| compound | space group | functional | remark | ΔE_mix vs. Fmm2 Ge3Sn5 and Fmm2 Ge3Pb5 [meV per atom] |
|---|---|---|---|---|
| Ge3Sn2Pb3 | Fmm2 | LAK | doubtful: it includes the strain energy of another functional's geometry | 26.51 |
| Ge3Sn3Pb2 | #5 | DFT (PBEsol) | doubtful: the cell and its end members may not have kept one structure | 9.838 |